Calculated properties

Calculations on litharge-type SnO with rVV10 (remark: without LO-TO splitting) yield a highest-frequency Γ mode without LO–TO splitting of 429 1/cm. Calculations on an atomically thin sheet of InS (uniaxial Δa/a_0 = +4.5%, with a the shortest lattice vector) with HSE06@PBE yield a VBM depth below vacuum of 6.79 eV. With DFT-LDA, we obtain for BaBiO2Cl [Cmcm] a polycrystalline shear modulus in the Voigt-Reuss-Hill approximation of 22.73 GPa and a Hill-averaged Young's modulus of 59.24 GPa. Calculations on GeAs2S2Te2 [Imm2] with DFT-LDA yield an E_form of -0.03 eV atom⁻¹.